First-principles data

Task: estimate the r²SCAN+rVV10 result for Ba2SnS4 (P21/c) (at 300 K).
Answer: κph ∥ a 0.55 W/m·K, κ_lat (b axis) 0.54 W/m·K and lattice thermal conductivity along the c axis 0.60 W/m·K

Task: estimate the r²SCAN+rVV10 result for Cu2Al2Te3S (C2) (at 600 K).
Answer: median mean free path Λ of thermal energy carriers 80 nm, median vg of heat-carrying phonons 2.3 km s⁻¹ and median heat-carrier lifetime 33 ps

Q: What does DFT-r2SCAN give for cubic Al1 Cu4 (P2₁3)?
A: The highest phonon energy ħω_max is 46 meV.

Q: What does PBEsol+SOC give for cubic Ir1 Rh1 Ta6 (Pm3̄)?
A: The plasma energy ħω_p is 3.5 eV, the ⟨v_F²⟩^(1/2) is 0.44 ×10⁶ m/s, the logarithmic moment ωln of the Eliashberg function is 16 meV, the α²F(ω)/ω-weighted RMS phonon energy is 17 meV, the electron-phonon coupling constant λ times mean square phonon energy is 80 meV² and the energy below which phonons contribute 50% of the EPC constant λ is 15 meV.

Task: estimate the HSE06+SOC result for tetragonal Ge3 Sr5 (I4/mcm).
Answer: conductivity-to-relaxation-time ratio (undoped, a direction, 300 K) 13 ×10¹⁸ per Ω m s, conductivity-to-relaxation-time ratio (undoped, a direction, 600 K) 16 ×10¹⁸ per Ω m s, conductivity-to-relaxation-time ratio (undoped, a direction, 900 K) 22 ×10¹⁸ per Ω m s, σc/τ (undoped, 300 K) 8.4 ×10¹⁸ per Ω m s, σc/τ (undoped, 600 K) 9.9 ×10¹⁸ per Ω m s and σc/τ (undoped, 900 K) 12 ×10¹⁸ per Ω m s

Q: What does DFT-r2SCAN give for monoclinic Al2 Mg3 N4 (C2/c)?
A: The root-mean-square displacement of magnesium atoms along a at 298 K is 0.088 Å, the √⟨u_b²⟩ of Mg at 298 K is 0.068 Å, the √⟨u_c²⟩ of Mg at 298 K is 0.078 Å, the root-mean-square displacement of aluminum atoms along a at 298 K is 0.062 Å, the √⟨u_b²⟩ of Al at 298 K is 0.060 Å and the √⟨u_c²⟩ of Al at 298 K is 0.059 Å.

Task: estimate the DFT-HSE06 result for RbAl(SO4)2 (P-3m1).
Answer: high-frequency dielectric constant 2.23, refractive index (RI) 1.49, birefringence magnitude 0.007, sub-bandgap reflectance 0.039 and electronic contribution to the polarizability 12.0 Å³ per formula unit

Q: What does DFT-r2SCAN give for orthorhombic F8 Rb2 U1 (Imm2) (remark: has imaginary modes)?
A: The most imaginary phonon frequency is -37 cm^-1 and the max. phonon frequency is 580 cm^-1.